Computed values

compound & symmetry & case & method & remark & result & expt. \\
\hline
MgPt7 & Fm-3m & (111) surface & r2SCAN & - & surface energy per unit area 1.63 J m-2 & - \\
dicobalt nitride (Co$_2$N) & P$\bar{4}$m2 & - & r2SCAN & - & density 7.31 g/cc; decomposition energy (negative if stable) 243 meV per atom; cohesion energy 4.51 eV atom⁻¹; D(E$_F$) 0.28 per eV per atom & Co2N (Pnnm): density 7.66 g/cm³ (X-ray density) \\
Sc3Ti5N8 & R-3m & - & anisotropic Eliashberg theory in r²SCAN & - & anisotropic Eliashberg T$_c$ (r2SCAN) 4.4 K & - \\
Zn$_3$SnSe$_5$ & P$\bar{4}$2$_1$m & - & r²SCAN+rVV10 & - & formation energy per atom -0.68 eV atom⁻¹ & - \\
MgGa$_4$O$_2$ & C2/m & no spin & r2SCAN & - & density 5.11 g/cc; cohesion energy 3.79 eV atom⁻¹; D(E$_F$) 0.151 per eV per atom & - \\
MgMnTa2Se6 & Imm2 & - & r²SCAN+rVV10 & the magnetic order is undecided & max. atomic moment 4.41 μB; μ$_{0M}$ 0.03 T; magnitude of the spin polarization at the Fermi level 17 %; energetic preference for ferromagnetism over the lowest-lying alternative ordering -2 meV per magnetic atom & - \\
Mn$_2$FeB$_2$ & P4/mbm & - & r2SCAN & - & density 6.97 g/cc; decomposition energy (negative if stable) 34 meV per atom; cohesion energy 5.03 eV atom⁻¹; D(E$_F$) 0.52 per eV per atom & - \\
NiFe2O4 & C2/m & - & r²SCAN+U & - & formation energy per atom -1.57 eV atom⁻¹ & NiFe2O4 (cubic, Fd-3m): formation enthalpy -1077 kJ/mol \\
Co$_3$IrPt$_2$ & P4/mmm & - & r2SCAN & - & density 15.81 g/cc; decomposition energy (negative if stable) 48 meV per atom; cohesion energy 5.50 eV atom⁻¹; D(E$_F$) 0.72 per eV per atom & - \\
MnIrB & P$\bar{6}$2m & - & r2SCAN & - & density 12.52 g/cc; decomposition energy (negative if stable) 39 meV per atom; cohesion energy 5.89 eV atom⁻¹; D(E$_F$) 0.39 per eV per atom & - \\
lithium manganese orthosilicate (Li$_2$MnSiO$_4$) & Pc & - & HSE06 & - & total magnetic moment per atom 0.00 Bohr magnetons per atom & - \\
Li$_5$AgHg$_3$Sb$_4$ & P$\bar{4}$3m & - & r²SCAN+rVV10 & - & density 7.13 g/cc; decomposition energy (negative if stable) 2 meV per atom; cohesion energy 2.27 eV atom⁻¹; D(E$_F$) 0.04 per eV per atom & - \\
W$_2$MnB$_4$ & Immm & double counting: fixed, bands: r2scan, kelvin: 600 & r²SCAN+DMFT at 600 K with a fixed double counting, paramagnetic & - & E$_g$ (DMFT, paramagnetic) 0.0 eV; maximum single-axis long-lived local moment of the paramagnetic phase from DMFT 1.28 μB; largest DMFT instantaneous local moment m$_{inst}$ along the spin quantisation axis 2.24 μB & - \\
TaC$_2$O$_6$ & P$\bar{4}$ & - & r²SCAN+rVV10 & - & average volume per atom 13.0 Å³/atom & - \\
Cs2SnI4 & Cmce & - & r²SCAN+rVV10 & the crystal is unstable & reaction energy for release of solid iodine 0.77 eV per I atom & - \\
Bi$_2$CuInO$_6$ & P$\bar{1}$ & - & r²SCAN+rVV10 & - & density 8.60 g/cc; decomposition energy (negative if stable) 68 meV per atom; cohesion energy 4.17 eV atom⁻¹ & - \\
CrRu & Pmma & double counting: fixed, bands: r2scan, kelvin: 600 & r²SCAN+DMFT at 600 K with a fixed double counting, paramagnetic & - & E$_g$ (DMFT, paramagnetic) 0.0 eV; ratio of the DMFT effective mass to the band mass 1.30; Sommerfeld coefficient γ per formula unit from DMFT 9.3 mJ/(mol K²); maximum single-axis long-lived local moment of the paramagnetic phase from DMFT 0.50 μB; largest DMFT instantaneous local moment m$_{inst}$ along the spin quantisation axis 2.07 μB & - \\
Zr$_4$CN$_3$ & Pm$\bar{3}$m & - & r2SCAN & - & average volume per atom 12.3 Å³/atom & - \\
Ga$_2$SiS$_5$ & P2 & - & r²SCAN+rVV10 & - & calculated smallest direct gap 2.36 eV & - \\
AgVI3 & R3c & - & r²SCAN+U+rVV10 & not an altermagnet & degree of spin polarisation of a current flowing in the best direction 0.00 %; maximum altermagnetic spin splitting 0.00 eV; average AM spin splitting 0.000 eV & - \\
MnCu$_2$ & Pbcm & - & r2SCAN & - & bulk modulus K 126 GPa & - \\
As4Te6 & I-4 & - & r²SCAN+D4 & - & calculated bandgap energy 0.63 eV & As4Te6 (amorphous): optical gap 0.83 eV (298 K, from (αħω)^1/2 extrapolation) \\
Ba$_2$MnF$_7$ & C2/m & - & r²SCAN+U & - & max. atomic moment 3.27 μB; μ$_{0M}$ 0.00 T; energetic preference for ferromagnetism over the lowest-lying alternative ordering -40 meV per magnetic atom & - \\
YFeSi$_2$(150) slab & Cmcm & no spin & PBEsol & - & work function 4.10 eV & - \\
FeCoSi & Pnma & double counting: fixed, bands: pbesol, kelvin: 600 & PBEsol+DMFT at 600 K with a fixed double counting, paramagnetic & - & E$_g$ (DMFT, paramagnetic) 0.0 eV; ratio of the DMFT effective mass to the band mass 1.70; Sommerfeld coefficient γ per formula unit from DMFT 17.5 mJ/(mol K²); maximum single-axis long-lived local moment of the paramagnetic phase from DMFT 0.70 μB; largest DMFT instantaneous local moment m$_{inst}$ along the spin quantisation axis 1.81 μB & - \\
Mg$_3$Pd$_5$Ti$_3$O$_{19}$ & P$\bar{1}$ & - & r²SCAN+U & - & formation energy per atom -1.86 eV atom⁻¹ & - \\
AgInO(AsO$_4$) & C2/c & - & r²SCAN+rVV10 & - & formation energy per atom -1.21 eV atom⁻¹ & - \\
chalcopyrite AuInTe$_2$ & - & - & r²SCAN+rVV10 & - & density 7.18 g/cc; cohesion energy 3.11 eV atom⁻¹; D(E$_F$) 0.004 per eV per atom & - \\
Cu$_8$MnTa$_{10}$F$_{60}$ & I4/m & - & r²SCAN+U & - & formation energy per atom -3.01 eV atom⁻¹ & - \\
Tl2V2O7 & Fd-3m & - & r²SCAN+rVV10 & the magnetic order is undecided & max. atomic moment 0.12 μB; μ$_{0M}$ 0.02 T; magnitude of the spin polarization at the Fermi level 57 %; energetic preference for ferromagnetism over the lowest-lying alternative ordering 2 meV per magnetic atom & - \\
technetium sesquioxide (Tc$_2$O$_3$) & R$\bar{3}$c & no spin & r2SCAN & - & formation energy per atom -1.34 eV atom⁻¹ & - \\
DyV8O12 & I41/amd & - & r²SCAN+U & - & maximum altermagnetic spin splitting 0.24 eV; average AM spin splitting 0.048 eV; energy by which the lowest altermagnetic ordering is favored over its best non-AM competitor 9.7 meV per magnetic atom & - \\